| crystal | space group | theory | result |
|---|---|---|---|
| Rb2KYbF6 | P21/c | r²SCAN | magnetization 0.060 T |
| tetragonal ordered Sn0.5Ge0.5Se2 | P-42c, #112 | r2SCAN+rVV10 | computed min. direct gap 0.81 eV; computed band-gap energy (incl. SOC) 0.77 eV |
| tetragonal In2Rh4CrMg | P4/mmm, #123 | r²SCAN | average Mg Bader charge 1.61 e; average Cr Bader charge 0.96 e; average Rh Bader charge -0.92 e; average In Bader charge 0.56 e |
| orthorhombic Co10ZrLa | Pmmm, #47 | r²SCAN | E_form -0.02 eV atom⁻¹ |